Al₅As₃Se₃ (Pmm2); SevenNet-l3i5 (machine-learned potential); volume per atom: 24.8 Å3/atom
SrSnZnSb2 (Cmc21); r2SCAN (remark: doubtful: it relaxed to a cell whose proportions differ from the given one's by over 8%); volume per atom: 29.9 Å3/atom
Hf₃Nb₅Ru₄ (I4/mmm); PBEsol; K0: 200 GPa
3R-niobium(IV) selenide; r2SCAN+D3(BJ); unit-cell edge length a: 3.458 Å; unit-cell edge length c: 19.15 Å; D_calc: 6.301 g/cm3; average nearest-neighbor distance: 2.597 Å [observed: a = 3.45 Å (3R); NbSe2 (2H, P63/mmc): density = 6.3 g/cm³]
Mo₃TaV₂ (Cmmm); PBEsol; calculated band gap: 0.00 eV
SrIn2Se4 (I422); PBEsol; K0: 31 GPa
AlO₄ScZn (R3m), -2.4% uniaxial deformation along [0001]; rigid-ion Morse (force field); volume per atom: 10.6 Å3/atom
B2AsSb (P-4m2); LDA; calculated direct band gap: 0.884 eV
YNaO2 (C2/m); r2SCAN; calculated direct band gap: 5.164 eV
CMo₂NRu₂ (Pm); r2SCAN; unit-cell edge length a: 4.919 Å; length of lattice vector b: 2.905 Å; unit-cell edge length c: 5.120 Å; D_calc: 10.11 g/cm3; average nearest-neighbor distance: 2.092 Å; conventional-cell β: 109.4 deg
lithium nitrate (R32); LDA; volume per atom: 9.4 Å3/atom
BeTe₅Zn₄ (R3m); PBEsol; volume per atom: 26.7 Å3/atom
Pt2IBr3 (P1), -3% biaxial strain in the (001) plane; HSE06; calculated direct band gap: 2.510 eV
AgLaSi (I4̄m2); r2SCAN+D4; D(E) averaged from about 0.2 eV below to about 0.2 eV above EF: 0.661 states/eV per atom
MoS₈Sn₂Zr (C2/m); HSE06; volume per atom: 23.2 Å3/atom
monoclinic hafnium(IV) oxide, -1% (010) biaxial strain; DD-PBE0; calculated band gap: 6.01 eV [observed: unstrained HfO2 (monoclinic, P21/c): band gap = 5.8 eV]